PET-OMat-S+D3(BJ) (machine-learned potential) predicts that MgZn3O4 in P3m1 (-1% biaxial strain in the (0001) plane) has a strain energy E_s of 1.613 meV/atom and a mean in-plane stress (negative in compression) of -2.195 GPa.

DFT (LDA) predicts that Al3PAsSb in P3m1 (-4.5% biaxial strain in (0001), no Poisson relaxation) has a strain energy E_s of 55.04 meV/atom and a mean in-plane stress (negative in compression) of -8.890 GPa.

PET-OMat-S (machine-learned potential) gives LaMn2Si2 in I4/mmm (+3% biaxial strain in (001), no Poisson relaxation) a strain energy E_s of 21.88 meV/atom and a mean in-plane stress (negative in compression) of 6.256 GPa.

PET-OMAD-S (machine-learned potential) gives brookite TiO2 in Pbca (-3% uniaxial strain along [001], other dimensions held) a strain energy E_s of 9.350 meV/atom and a longitudinal stress in uniaxial tension (+) or compression (−) of -9.637 GPa.

revPBE+D3(BJ) predicts that sphalerite (ZnS) (+2% strain along [111], no Poisson relaxation) has a strain energy E_s of 3.543 meV/atom and a longitudinal stress in uniaxial tension (+) or compression (−) of 2.840 GPa.

PET-OMat-S (machine-learned potential) gives Ni4GeSi3 in Pm ([100]–[001] shear strain: +1.5%) a strain energy E_s of 1.064 meV/atom and a shear stress of 1.795 GPa.

rigid-ion Morse (force field) predicts that MgZnO2 in R-3m (ε_biax = -0.5% in the (0001) plane) has a strain energy E_s of 0.518 meV/atom and a mean in-plane stress (negative in compression) of -1.845 GPa.

DFT (PBEsol) predicts that In5P3Sb2 in Cm (+1.2% biaxial strain in the (001) plane) has a strain energy E_s of 2.211 meV/atom and a mean in-plane stress (negative in compression) of 1.027 GPa.

rigid-ion Morse (force field) gives SrCaTiO4 in I4mm (-2% biaxial strain in the (001) plane) a strain energy E_s of 7.383 meV/atom and a mean in-plane stress (negative in compression) of -4.691 GPa.

PET-OMAD-S (machine-learned potential) gives TiWRu2 in P4/mmm (+3% biaxial strain in the (001) plane) a strain energy E_s of 22.91 meV/atom and a mean in-plane stress (negative in compression) of 7.832 GPa.

DFT (PBE) predicts that Sc2Ta2GaAs in F222 (-0.8% biaxial strain in the (010) plane) has a strain energy E_s of 1.648 meV/atom and a mean in-plane stress (negative in compression) of -1.863 GPa.

SevenNet-0 (machine-learned potential) gives In3PSb2 in I4/mmm (-0.8% uniaxial strain along [100]) a strain energy E_s of -0.378 meV/atom and a longitudinal stress in uniaxial tension (+) or compression (−) of -0.080 GPa.

SevenNet-l3i5 (machine-learned potential) predicts that In2GaAlO6 in R3 (ε_biax = +1.5% in the (11-20) plane) has a strain energy E_s of 4.085 meV/atom and a mean in-plane stress (negative in compression) of 3.848 GPa.

PET-MAD-S 1.6 (machine-learned potential) predicts that pre-perovskite PbTiO3 (uniaxially strained by +2% along [001]) has a strain energy E_s of 2.837 meV/atom and a longitudinal stress in uniaxial tension (+) or compression (−) of 3.047 GPa.

PET-OMat-S (machine-learned potential) gives Ga2TeS in R-3m (ε_biax = -0.5% in the (10-10) plane) a strain energy E_s of -0.016 meV/atom and a mean in-plane stress (negative in compression) of 0.093 GPa.

CHGNet 0.3.0+D3(BJ) (machine-learned potential) gives Ga3P2As in P3m1 (+1.6% biaxial strain in the (0001) plane, other dimensions held) a strain energy E_s of 5.913 meV/atom and a mean in-plane stress (negative in compression) of 2.600 GPa.